Calculations on BaSrTi₂O₆ in Fm-3m, cubic with PBEsol (remark: doubtful: the cell and its end members may not have kept one structure) yield an enthalpy of mixing ΔH_mix from the I4/mcm end members SrTiO₃ and BaTiO₃ of 6.826 meV atom⁻¹.